formula	case	functional	remark	work function with the adsorbate [eV]
Ru(0001)-(2×2) with 0.25 ML of O in hcp sites	adsorbed product of the step Ru(EtCp)2 → C14H17Ru* + H* (Ru(EtCp)2 dissociates at a C-H bond of an ethyl's CH3), 0.99 nm⁻² coverage	r2SCAN on r2SCAN+rVV10 geometries	the product may have lower forms	4.03
bare Mo(110) slab	intact adsorbed SiMe3(NHSiMe3), 0.89 nm⁻² coverage	r2SCAN on r2SCAN+rVV10 geometries	-	3.27
bare Ir(111) slab	reacted SiMe3Cl (split into C3H9Si (on Ir) and Cl (on Ir)), 0.98 nm⁻² coverage	r2SCAN on r2SCAN+rVV10 geometries	other products may be lower	4.99